First-principles data

Calculations on GeSe2 (germanium diselenide) (space group I-42d, #122) ((110) in-plane biaxial strain of +1.5%) with DFT (PBEsol) yield a lowest zone-centre optic mode frequency (negative when imaginary) of 43.90 cm-1, a relative permittivity εr (electronic contribution, averaged over directions) of 8.083 and a mean long-wavelength refractive index of 2.843. Measurements on unstrained GeSe2 (phase not stated) find a refractive index of 3.32 (at 589 nm, greatest principal value).
Calculations on CsRbSiH6 (space group F-43m) with MACE-MPA-0 (machine-learned potential) yield a GH of 3.17 GPa, an aggregate Young's modulus Y (VRH) of 8.95 GPa, a highest zone-center phonon frequency of the computed cell of 1719 cm-1, a Cs2SiH6–Rb2SiH6 mixing energy (Fm-3m endmembers as reference) of 9.822 meV per atom, a ν (Hill average) of 0.413 and a longitudinal sound speed in the polycrystalline material of 2.755 km/s.
With DFT (PBEsol), we obtain for Li1 N1 O1 Pb1 (space group R3m, #160) (remark: without LO-TO splitting) a highest Γ-point phonon frequency of 550 cm-1.
With DFT (r2SCAN), we obtain for Ag2 Cd1 Ge1 Te4 (space group I-42m, #121) a lowest zone-centre optic mode frequency (negative when imaginary) of 27.42 cm-1, a κl,avg (300 K) of 1.171 W/(m K), a κL (⊥ c, 300 K) of 1.225 W/(m K), a c-axis lattice thermal conductivity at room temperature of 1.063 W/(m K) and an isotopically pure lattice thermal conductivity κ_pure at room temperature, averaged over x, y and z of 1.181 W/(m K).
Calculations on CoRh2Pt (space group I-4m2) with MS0 yield a cell volume per atom of 13.3 Å^3/atom.
Calculations on N1 O1 V1 (space group P21/c, #14) with DFT (PBEsol) yield an average distance from the V site to its 7 nearest neighbors of 1.969 Å.
Calculations on In2 O3 S3 Si2 (space group P1, #1) (+2% strain along the [001] axis, no transverse cell relaxation) with DFT (r2SCAN) yield a lowest zone-centre optic mode frequency (negative when imaginary) of 61.29 cm-1.
Calculations on Al2 S4 Te1 (space group C2/m, #12) (at the lattice parameters of Ga2TeS4) with HSE06+D3 yield a calculated lowest direct bandgap of 2.728 eV.
With DFT (PBEsol), we obtain for Be1 C1 N2 (space group I-4m2, #119) a ΔHf of -0.52 eV/atom.
With rVV10, we obtain for Te6 Ti1 Zr2 (space group P-3m1, #164) a calculated energy band gap of 0.00 eV.
With DFT (r2SCAN), we obtain for Au3Ag (space group Pmm2) (at 4.5 GPa) a density of states within about 0.2 eV of the Fermi energy of 0.310 states/eV per atom and an average electron speed at the Fermi level of 10.96 10⁵ m/s.
Calculations on Au2 In1 Sn1 (space group R3m, #160) with TM yield a density of states within about 0.2 eV of the Fermi energy of 0.390 states/eV per atom.